Calculations on the GeF$_{3}$-NHGe(OH)$_{3}$ + HF/H$_{3}$O⁺ reaction (aq, Ge–N cleavage, cluster model of oxidized Ge nitride surface) (microsolvated by 3 additional H2O, c(preassociated etchant) = 1 mol/L, associative path) with r2SCAN-D4/SMD//B3LYP-D4 (remark: this method missed its lab check; in ωB97M-V/SMD it lies below a neighboring minimum, so is no barrier from that side) yield an activation free energy from the separated reactants to the first transition state (Ge–O bond formation) at 25 °C of 26.2 kJ/mol.
Calculations on the reaction AsH2C(CH3)3(g) → AsHC(CH3)3* + H* (dissociative adsorption) at two atoms of one trimer (bare As and bare As) on clean (2×2)-reconstructed GaAs(111)B surface (in-plane supercell area 1.66 nm²) with r2SCAN+rVV10 yield an interatomic distance of the newly created As-As bond in the reaction product of 2.45 Å and a product-state bond length of the newly formed H–As bond of 1.53 Å.
Calculations on a Cl–vacancy defect pair (Cl$_{\mathrm{O}}$–V$_{\mathrm{O}}$) in monoclinic zirconium(IV) oxide [P2$_{1}$/c, monoclinic] (charge 0, spin 1/2, on the O site with 3 Zr at a mean 2.09 Å and the O site with 3 Zr at a mean 2.09 Å, about C1 symmetry, nucleus: Zr with 6 O at 2.03 to 2.32 Å and 1 Cl at 2.47 Å, 4.59 Å from the atom with the most spin) with HSE06 (remark: hardly checked against measurements for such a metal; much of the isotropic part may be the PAW potential's error; the isotropic part is numerically unsure by about 3 MHz; the orbital term is left out, and may be large; the isotropic part lacks core polarization) yield an a$_{iso}$(⁹¹Zr) of -5.68 MHz.
With r2SCAN+rVV10, we obtain for the band of the wag of BH2 bonded to C and Si (one mode per cell) at the reacting site after the step BH3(g) → BH2* + H* (at the two atoms of one dimer (bare Si and bare C)) on clean Si(001)-2×1 (2.4 nm² cell) (remark: the product may have lower forms) a band position (harmonic approximation) of 987 cm⁻¹ and a harmonic frequency of the deuterated isotopologue (D replacing H) of 783 cm⁻¹.
Calculations on a recoil event initiated on the carbon sublattice of carborundum [P6$_{3}$mc, hexagonal] (polytype 4H, PKA site: one of the inequivalent sites, coordination: 4 Si, cell: 192 atoms, 0 K, recoil angle: ~3° to [000$\bar{1}$] and 3° to a bonded neighbor's direction, impact parameter: 0.1 Å to Si at 1.9 Å along the recoil axis, recoil energy: 97.2 eV, one trajectory) with r2SCAN molecular dynamics yield a distance between the recoiling atom and its original site 23.81 fs into the recoil of 2.09 Å, a distance between the recoiling atom and its original site 36.34 fs into the recoil of 3.27 Å, a distance between the recoiling atom and its original site 54.68 fs into the recoil of 3.62 Å, a distance between the recoiling atom and its original site 80.24 fs into the recoil of 3.62 Å, a distance between the recoiling atom and its original site 121.09 fs into the recoil of 3.09 Å and a distance between the recoiling atom and its original site 181.48 fs into the recoil of 2.52 Å.
Calculations on the reactant-side minimum of the gas-phase abstraction Al(N(CH$_{3}$)$_{2}$)3 + F = Al(CH$_{3}$NCH$_{2}$)(N(CH$_{3}$)$_{2}$)2 + HF (spin multiplicity 2) with ωB97X-D3(BJ) yield an entropy change from the isolated reactants at 298 K and 1 bar of -116.4 J/(mol K), an Al–F bond length (additional bond between the reactants) of 1.68 Å, a Mayer bond order of the additional Al–F bond between the two reactants of 1.05, a Σq_Hirshfeld (atoms of reactant 1) of 0.33 e and a fragment spin population of reactant 1 of 1.00.
Calculations on orthorhombic Pca2_1 Hf$_{0.5}$Zr$_{0.5}$O$_{2}$:La (6.25% of cation sites) with compensating vacancies on 1.56% and additional uncompensated vacancies on 1.56% of the O sites (stress-free, one SQS (Hf$_{15}$Zr$_{15}$La$_{2}$O$_{62}$), homogeneous switching, polar layers become spacers and spacers become polar) with r2SCAN+rVV10 (remark: this method missed its lab check; real films switch at far lower fields) yield an E$_{c}$ (intrinsic, max. path slope, forward) of 9.5 MV/cm and an intrinsic coercive field from max. dE/dP along the path, backward switching of 7.1 MV/cm.
With optB88-vdW//rev-vdW-DF2, we obtain for the reaction cyclo[C(CH3)(SiI)CHCHCHCH]* → (MeCp)* + SiI* on Sc/Si-terminated ScSi(010) (axes c < a < b) (remark: the same calculation in rev-vdW-DF2 missed its lab check; the path may rise further; the barrier may be far too high, as the path may not begin at the reactant's lowest pose; only an estimate, as no saddle converged; further bonds break past the saddle) an E$_{a}$ from the adsorbed reactant of 0.81 eV.
With ωB97X-D3(BJ), we obtain for the post-reaction complex of the gas-phase protolysis Ta(CH$_{3}$O)$_{5}$ + HCl → Ta(CH$_{3}$O)$_{4}$Cl + CH$_{3}$OH (singlet state) a r(Ta–O) of the scissile bond of 2.34 Å, a Mayer bond order of the Ta–O bond broken in the reaction of 0.32, a r(H–Cl) of the scissile bond of 2.39 Å, a Mayer bond order of the H–Cl bond broken in the reaction of 0.05, a Ta-Cl bond distance (bond that forms during the reaction) of 2.47 Å and a Mayer bond order of the new Ta–Cl bond made by the reaction of 0.80.
Calculations on the reactant complex of the gas-phase abstraction Hf(N(CH3)2)3Cp + OH → Hf(CH3NCH2)(N(CH3)2)2Cp + H2O (doublet) with PW6B95-D3(BJ)//ωB97X-D3(BJ) (remark: not checked against measurements) yield a ΔH(298 K) relative to separated reactants of -222.2 kJ/mol.
With rev-vdW-DF2, we obtain for the band of the symmetric N-C stretch of CH3 bonded to N (one mode per cell) at the reacting site before the step O-H* + O-SiMe2(NMe2)* → (O)2SiMe2* + HNMe2 (earlier: SiMe2(NMe2)2 binds at O-H and loses NMe2 as HNMe2) on amorphous InGaZnO$_{4}$ surface carrying 6.9 × 10¹⁴ OH/cm² (1.2 nm² per periodic cell) (remark: one small patch, and a learned potential made the glass) a mean bond distance of the stretching bonds of 1.472 Å.
With harmonic transition-state theory on r2SCAN+rVV10//rev-vdW-DF2, we obtain for the reaction Mo((CH3)3CN)2(N(CH3)2)2* → Mo((CH3)3CN)2(CH3NCH2)(N(CH3)2)* + H* on Mo(110) precovered with 24.0 B per nm² (1.75 nm² cell) (remark: the same calculation in rev-vdW-DF2 missed its lab check on clean surfaces' barriers; the search may have missed a lower arrangement of the layer) a log10 of the forward rate constant in s⁻¹ at 200 °C of 5.8, a log10 of the forward rate constant in s⁻¹ at 300 °C of 7.2 and a log10 of the forward rate constant in s⁻¹ at 400 °C of 8.2.
With rev-vdW-DF2//r2SCAN+rVV10, we obtain for the reaction O-H* + SiH2Cl2 → O-SiH2Cl* + HCl (first ligand exchange) on chlorinated α-Al$_{2}$O$_{3}$(0001) (5.1 nm⁻² terminal Cl, 5.1 nm⁻² bridging OH) (A$_{cell}$ = 1.37 nm²) (remark: not checked against measurements) a ΔE$_{ads}$ of the pre-reaction complex (negative when bound) of -0.23 eV, a net energy change from isolated reactants to isolated products of 1.67 eV, a ΔE from infinitely separated reactants to infinitely separated products for the best of the sites tested of 0.76 eV, a reaction energy ΔE$_{r}$ before product desorption, referenced to the separated reactants of 1.44 eV and an energy of desorption of the volatile reaction product of 0.23 eV.
With r2SCAN ΔSCF on r2SCAN+rVV10 geometries, we obtain for a C atom (in CH3; bonded to 3 H, and to Ga of the surface) of reacted AlMe2Cl (split into CH3AlCl (on Ga and N) and CH3 (on Ga)) on clean (10$\bar{1}$0)-oriented GaN surface (adsorbed at a surface density of 1.01 × 10¹⁴ per cm²) (remark: its lab check passed, but had no case like this; other products may be lower) a C 1s binding energy (referenced to the vacuum level of the adsorbate-free surface, calibrated to one measured line) of 288.08 eV.
Calculations on gaseous Al(SiMe3)Cl (name: chloro(trimethylsilyl)aluminium) with binary-encounter-Bethe (BEB) theory on G0W0 levels//ωB97X-D3(BJ) (remark: not checked against measurements) yield a total electron-impact ionization cross section at 50 eV of 20.2 Å², a total electron-impact ionization cross section at 70 eV of 20.5 Å², a total electron-impact ionization cross section at 100 eV of 19.3 Å², a total electron-impact ionization cross section at 200 eV of 14.5 Å², a total electron-impact ionization cross section at 500 eV of 8.16 Å² and a total electron-impact ionization cross section at 1000 eV of 4.86 Å².
Calculations on the band of the skeletal bend at N bonded to two C and two W (mixed with the antisymmetric W-N stretch of N bonded to two C and two W; the 2nd highest in wavenumber of 3 such; one mode per cell) at the reacting site after the step SiMe3(NMe2) → SiMe3* + NMe2* on W(110) (clean) (1.1 nm² per periodic cell) with rev-vdW-DF2 (remark: such values missed their lab check in r2SCAN+rVV10; the product may have lower forms) yield a band position (harmonic approximation) of 382 cm⁻¹.
Calculations on a Hf atom (bonded to 6 O at 2.05 to 2.14 Å; 2.3 Å from the defect's centre; 1.2 Å into the amorphous HfO2 from the interface) at an O vacancy (charge +2; 0.7 Å into the amorphous In3GaZn2O8 from the interface) in a stack of amorphous HfO$_{2}$ on an amorphous In$_{3}$GaZn$_{2}$O$_{8}$ substrate with HSE06 ΔSCF (remark: atoms' shifts narrowly missed their lab check; one small model of the interface; the frozen core made Hf's shifts 21% too large in test molecules) yield an E$_{B}$ − ⟨E$_{B}$⟩ for Hf 4f (average taken inside the amorphous HfO$_{2}$ without the defect) of 0.43 eV.
Calculations on a Si vacancy (V$_{\mathrm{Si}}$) in zircon (ZrSiO$_{4}$) (spin-polarized, total moment 0 μB at charge state -2 and 1 μB at charge state -3, not the lowest-energy structure but a metastable one at charge state -2) with r²SCAN (remark: one charge is never the lowest (negative U); this method missed its lab check) yield a (3−/2−) triple acceptor level above the valence band of 1.02 eV and a (3−/2−) triple acceptor level below the conduction band of 4.22 eV.
Calculations on the breaking of the Ti-O bond in a cluster model of TiO$_{2}$, TiF$_{3}$-OTi(OH)$_{3}$, on reaction with H$_{3}$PO$_{4}$ in the aqueous phase (with 3 extra explicit water molecules and 1 M etchant, route where the new group first attaches to the metal) with r2SCAN-D4/SMD//B3LYP-D4 (remark: this method missed its lab check; the metal has fewer neighbors than in many solids, so may react far more easily than its film; the metal may hold too few waters; ωB97M-V's barriers on metals are below measured ones; forms with a further bridge, which can be much lower, were left out) yield a lg(k/s⁻¹) per bond from Eyring theory at 25 °C and c(etchant) = 1 mol/L of 4.8.
Calculations on interstitial H near the interface of amorphous La2O3 on amorphous HfO2 (5.2 Å into the amorphous HfO2 from interface 1, bonded to 1 O at charge +1, bonded to 3 Hf at charge -1) with TASK (remark: one site in one model; the H stays a proton, with its electrons on the stack's own atoms; the same calculation in HSE06 missed its lab check) yield an effective correlation energy U_eff at charge state 0 of -4.25 eV.
With r2SCAN+rVV10, we obtain for 2L MgBr$_{2}$ with antiparallel AbC-AcB stacking order (anion positions in capital letters, lowest atomic plane first) a spacing of the atomic planes bounding the van der Waals gap of 3.302 Å, an ω$_{shear}$ (rigid layers) of 14.3 cm⁻¹ and a layer-breathing mode (LBM) frequency for rigid layers of 30.6 cm⁻¹.
With harmonic transition-state theory on rev-vdW-DF2, we obtain for the reaction Ni(cyclo[C(CHCH3)CHCHCHCH])* → Ni* + cyclo[C(CHCH3)CHCHCHCH]* on Ni/Si-terminated NiSi(010) (axes b < a < c) (remark: this method missed its lab check on barriers; the barrier may be far too high, as the path may not begin at the reactant's lowest pose; the path may not begin at the reactant's pose) a lg(k$_{rev}$/s⁻¹) at 300 °C, site-normalised, unit coverages of 2.2.
Calculations on the reaction Si-O + NH3 → Si-NH2 + H-O of one molecule with one Si-O bond in amorphous phase of Hf$_{2}$Si$_{2}$O$_{5}$N$_{2}$ (mean value for 3 representative bonds) with r2SCAN on r2SCAN+rVV10 geometries (remark: barely checked against measurements; a learned potential made the glass; probably about 0.2 eV too low, to judge by coupled cluster on molecules; the search is unsure in glasses with a metal; a higher saddle may lie on the way; at some sites a higher saddle may lie on the way; at some sites it includes a lasting rearrangement of the glass) yield a TS energy (relative to the isolated molecule and bare glass) of 3.13 eV.
With RPBE on r2SCAN geometries, we obtain for P_Ti substitutional defect in amorphous Ti$_{35}$Al$_{15}$N$_{50}$ (avg. over sites) (remark: not checked against measurements; a learned potential made the glass) an E$_{sub}$ with μ_P and μ_Ti set to the bulk elements of 3.56 eV.
Calculations on a 4-atom Zn cluster on the bare RuO$_{2}$(110) surface (not reacted with the substrate) with r2SCAN+rVV10 (remark: this method missed its lab check; the slab's magnetism may be an artefact) yield an E(heaped or upright) − E(flat-lying) of 1.60 eV.
With optB88-vdW on rev-vdW-DF2 geometries, we obtain for an ordered monolayer of the phosphonic acid C7H9O3P (R-PO(OH)2 → RPO3H* + ½ H2, R = benzyl) on unmodified iridium (111) (2-molecule cell, 4.49 molecules/nm²) (remark: not checked against measurements; a thicker slab probably binds a little more strongly) a reaction energy per molecule relative to the uncoated surface and gas-phase molecules (negative = favorable) of -1.74 eV.
Calculations on the band of the rock of CH3 bonded to C (mixed with the antisymmetric N-C stretch of CH bonded to two C and N; the highest in wavenumber of 5 such; 2 modes per cell) at the reacting site after the step SiH3(NiPr2) → SiH3* + NiPr2* on Ru(0001) (clean) (1.0 nm² per periodic cell) with r2SCAN+rVV10 (remark: not checked against measurements; the product may have lower forms) yield an absolute IR intensity A per cell (E-field perpendicular to the surface) of 1.5 km/mol.
Calculations on an Y–O defect pair (Y$_{\mathrm{La}}$–O$_{\mathrm{i}}$) in hexagonal lanthanum sesquioxide [P$\bar{3}$m1, trigonal] (charge -1, spin 1/2, about Cs symmetry, nucleus: O with 1 O at 2.09 Å, 1 Y at 2.17 Å and 2 La at 2.39 Å, part of the defect and with the most spin) with r2SCAN on HSE06 geometries (remark: this charge is never the stable one; in a test radical the isotropic part was over 25% off the all-electron value) yield an isotropic ¹⁷O HFCC of -116 MHz and a ¹⁷O anisotropic HFCC A$_{aniso}$ (A∥ = A$_{iso}$ + 2A_aniso) of -82.5 MHz.
Calculations on Pd at the Ge position (Pd$_{\mathrm{Ge}}$) in tetragonal germanium(IV) oxide (most stable configuration of each charge state) with HSE06 (remark: the supercell may bias an open shell's anisotropy; not checked against measurements) yield a lowest principal elastic dipole moment at charge -1 and E$_{F}$ = E$_{v}$ (positive sign: defect expands the lattice) of 7.3 eV, an elastic dipole P$_{mid}$ (intermediate eigenvalue, positive for outward expansion of the crystal), charge -1, E$_{F}$ = VBM of 13.8 eV and a highest elastic dipole principal value for the defect with charge -1, Fermi level at the top of the valence band (expansion positive) of 20.7 eV.
With r²SCAN, we obtain for a Mg–vacancy defect pair (Mg$_{\mathrm{Si}}$–V$_{\mathrm{O}}$) in quartz (silicon(IV) oxide) [P3$_{2}$21, trigonal] (spin-polarized, total moment 0 μB at charge state +2 and 1 μB at charge state +1, not the lowest-energy structure but a metastable one at charge state +1) (remark: it has rearranged away from the named sites; an unsure charge correction; one vibration describes it poorly; from an extrapolated curve; such barriers missed their lab check, and real ones can be far lower) a height of the crossing point above the initial-state minimum in the configuration coordinate diagram, electron capture at q = +2 of 0.33 eV, a Marcus barrier for conduction-band electron capture by the +2 charge state of 0.49 eV and a Marcus barrier for hole capture in charge state +1 of 0.54 eV.
With r2SCAN ΔSCF on r2SCAN+rVV10 geometries, we obtain for a surface Cu atom (bonded to 9 Cu, and to Al of the adsorbate; level with the adsorbate-free surface's top heavy atom; one of 3 alike) beside the adsorbed product of the step AlMe2* → AlMe* + Me* (earlier: AlMe3 monomer dissociates at its bond to Me) on Cu(111) (clean surface) (adsorbed at a surface density of 1.14 × 10¹⁴ per cm²) (remark: its lab check passed, but had no case like this; the product may have lower forms) a Cu 2p3/2 binding energy (referenced to the Fermi level, calibrated to one measured line) of 932.93 eV, a Cu 2p3/2 BE shift from the substrate signal of 0.13 eV, a Cu 2p3/2 XPS shift due to initial-state effects, measured from the substrate's own peak of 0.18 eV and a final-state component of the Cu 2p3/2 CLS (referenced to the substrate line) of -0.05 eV.
Calculations on P in an interstitial position (P$_{\mathrm{i}}$) in tellurium-I with HSE06 (remark: a lower state may be missing; a charge may not be stable; a further charge may be stable; this method missed its lab check) yield a maximum stable charge state of 3 e.